{"compound": "ordered Sr₃In₀.₅Ga₀.₅", "space_group": "I4/mmm", "method": "DFT (r2SCAN)", "Drude plasma energy ħΩ_p [eV]": 3.18, "square root of the mean-square Fermi velocity [×10⁵ m/s]": 4.93, "bulk resistivity × electron mean free path [×10⁻¹⁶ Ω m²]": 25.6, "smallest principal plasma frequency [eV]": 3.17, "maximum plasma frequency [eV]": 3.21, "product of resistivity and electron mean free path along the most favourable axis [×10⁻¹⁶ Ω m²]": 24.1}
{"compound": "Sc₃PtN", "space_group": "Pm3̄m", "method": "DFT (r2SCAN)", "Drude plasma energy ħΩ_p [eV]": 3.57, "square root of the mean-square Fermi velocity [×10⁵ m/s]": 3.79, "bulk resistivity × electron mean free path [×10⁻¹⁶ Ω m²]": 16.0, "transport spin polarization P_t [%]": -3}
{"compound": "Pa2AsN2", "space_group": "P-3m1", "method": "DFT (r2SCAN)", "Drude plasma energy ħΩ_p [eV]": 1.07, "square root of the mean-square Fermi velocity [×10⁵ m/s]": 1.56, "bulk resistivity × electron mean free path [×10⁻¹⁶ Ω m²]": 70.6, "smallest principal plasma frequency [eV]": 0.82, "maximum plasma frequency [eV]": 1.45, "product of resistivity and electron mean free path along the most favourable axis [×10⁻¹⁶ Ω m²]": 40.0}
{"compound": "Sc₆RuPd₅", "space_group": "Cmmm", "method": "DFT (r2SCAN)", "Drude plasma energy ħΩ_p [eV]": 5.27, "square root of the mean-square Fermi velocity [×10⁵ m/s]": 5.69, "bulk resistivity × electron mean free path [×10⁻¹⁶ Ω m²]": 10.5, "smallest principal plasma frequency [eV]": 5.11, "maximum plasma frequency [eV]": 5.44, "product of resistivity and electron mean free path along the most favourable axis [×10⁻¹⁶ Ω m²]": 10.0}
{"compound": "FrPd₂Sb", "space_group": "Pmmn", "method": "r²SCAN+rVV10", "Drude plasma energy ħΩ_p [eV]": 3.68, "square root of the mean-square Fermi velocity [×10⁵ m/s]": 5.86, "bulk resistivity × electron mean free path [×10⁻¹⁶ Ω m²]": 27.1, "smallest principal plasma frequency [eV]": 0.83, "maximum plasma frequency [eV]": 4.54, "product of resistivity and electron mean free path along the most favourable axis [×10⁻¹⁶ Ω m²]": 18.7}
{"compound": "Sr₂HfRuO₆", "space_group": "Fm3̄m", "method": "DFT (r2SCAN)", "Drude plasma energy ħΩ_p [eV]": 2.34, "square root of the mean-square Fermi velocity [×10⁵ m/s]": 3.31, "bulk resistivity × electron mean free path [×10⁻¹⁶ Ω m²]": 30.7, "transport spin polarization P_t [%]": -100}
{"compound": "MgGa4Al", "space_group": "C2/m", "method": "DFT (r2SCAN)", "Drude plasma energy ħΩ_p [eV]": 9.29, "square root of the mean-square Fermi velocity [×10⁵ m/s]": 13.2, "bulk resistivity × electron mean free path [×10⁻¹⁶ Ω m²]": 7.81, "smallest principal plasma frequency [eV]": 8.17, "maximum plasma frequency [eV]": 10.59, "product of resistivity and electron mean free path along the most favourable axis [×10⁻¹⁶ Ω m²]": 6.22}
{"compound": "CrPaSb2O8", "space_group": "Cmmm", "method": "r²SCAN+U", "Drude plasma energy ħΩ_p [eV]": 1.12, "square root of the mean-square Fermi velocity [×10⁵ m/s]": 2.71, "bulk resistivity × electron mean free path [×10⁻¹⁶ Ω m²]": 129, "smallest principal plasma frequency [eV]": 0.76, "maximum plasma frequency [eV]": 1.61, "product of resistivity and electron mean free path along the most favourable axis [×10⁻¹⁶ Ω m²]": 65.8}
{"compound": "CrMn₂B₄", "space_group": "Immm", "method": "DFT (r2SCAN)", "Drude plasma energy ħΩ_p [eV]": 3.92, "square root of the mean-square Fermi velocity [×10⁵ m/s]": 3.58, "bulk resistivity × electron mean free path [×10⁻¹⁶ Ω m²]": 12.5, "smallest principal plasma frequency [eV]": 3.38, "maximum plasma frequency [eV]": 4.26, "product of resistivity and electron mean free path along the most favourable axis [×10⁻¹⁶ Ω m²]": 11.3}
{"compound": "LaRh6P4", "space_group": "P-6m2", "method": "DFT (r2SCAN)", "Drude plasma energy ħΩ_p [eV]": 2.75, "square root of the mean-square Fermi velocity [×10⁵ m/s]": 3.03, "bulk resistivity × electron mean free path [×10⁻¹⁶ Ω m²]": 21.6, "smallest principal plasma frequency [eV]": 2.50, "maximum plasma frequency [eV]": 3.19, "product of resistivity and electron mean free path along the most favourable axis [×10⁻¹⁶ Ω m²]": 16.7}
{"compound": "Ni₂IrPdAl₄", "space_group": "R3̄m", "method": "DFT (r2SCAN)", "Drude plasma energy ħΩ_p [eV]": 5.15, "square root of the mean-square Fermi velocity [×10⁵ m/s]": 6.32, "bulk resistivity × electron mean free path [×10⁻¹⁶ Ω m²]": 13.1, "smallest principal plasma frequency [eV]": 4.70, "maximum plasma frequency [eV]": 5.36, "product of resistivity and electron mean free path along the most favourable axis [×10⁻¹⁶ Ω m²]": 11.9}
{"compound": "Ag3ZnGa3", "space_group": "P63/m", "method": "DFT (r2SCAN)", "Drude plasma energy ħΩ_p [eV]": 5.61, "square root of the mean-square Fermi velocity [×10⁵ m/s]": 8.25, "bulk resistivity × electron mean free path [×10⁻¹⁶ Ω m²]": 13.9, "smallest principal plasma frequency [eV]": 4.92, "maximum plasma frequency [eV]": 6.78, "product of resistivity and electron mean free path along the most favourable axis [×10⁻¹⁶ Ω m²]": 10.0}
{"compound": "YTa2Fe3", "space_group": "P4/mmm", "method": "DFT (r2SCAN)", "Drude plasma energy ħΩ_p [eV]": 3.34, "square root of the mean-square Fermi velocity [×10⁵ m/s]": 4.07, "bulk resistivity × electron mean free path [×10⁻¹⁶ Ω m²]": 19.1, "smallest principal plasma frequency [eV]": 2.57, "maximum plasma frequency [eV]": 3.66, "product of resistivity and electron mean free path along the most favourable axis [×10⁻¹⁶ Ω m²]": 16.1}
{"compound": "Sc₃IrGa₂AlGe₂", "space_group": "Amm2", "method": "DFT (r2SCAN)", "Drude plasma energy ħΩ_p [eV]": 2.78, "square root of the mean-square Fermi velocity [×10⁵ m/s]": 4.43, "bulk resistivity × electron mean free path [×10⁻¹⁶ Ω m²]": 29.4, "smallest principal plasma frequency [eV]": 2.65, "maximum plasma frequency [eV]": 3.02, "product of resistivity and electron mean free path along the most favourable axis [×10⁻¹⁶ Ω m²]": 21.2}
{"compound": "Pr₄Mg₅Ge₆", "space_group": "Cmc2₁", "method": "DFT (r2SCAN)", "Drude plasma energy ħΩ_p [eV]": 0.97, "square root of the mean-square Fermi velocity [×10⁵ m/s]": 3.15, "bulk resistivity × electron mean free path [×10⁻¹⁶ Ω m²]": 178, "smallest principal plasma frequency [eV]": 0.72, "maximum plasma frequency [eV]": 1.18, "product of resistivity and electron mean free path along the most favourable axis [×10⁻¹⁶ Ω m²]": 124}
{"compound": "La₄RhAg", "space_group": "F4̄3m", "method": "DFT (r2SCAN)", "Drude plasma energy ħΩ_p [eV]": 1.22, "square root of the mean-square Fermi velocity [×10⁵ m/s]": 1.22, "bulk resistivity × electron mean free path [×10⁻¹⁶ Ω m²]": 44.8}